alpha-aluminum(III) oxide in R-3c, Ta dopant on an Al site (TaAl), spin-1/2 center with charge -3 and roughly C1 symmetry; HSE06 (remark: this charge is never the stable one); total net spin on aluminum atoms 0.11 electrons; total net spin on oxygen atoms 0.24 electrons; total net spin on tantalum atoms 0.65 electrons
wurtzite aluminium nitride, Sc–N complex (Sc_{Al}–N_{i}), +2 charge state, S = 1/2, symmetry close to Cs; DD-PBE0 on HSE06 geometries; total net spin on aluminum atoms 0.07 electrons; total net spin on nitrogen atoms 0.91 electrons; total net spin on scandium atoms 0.02 electrons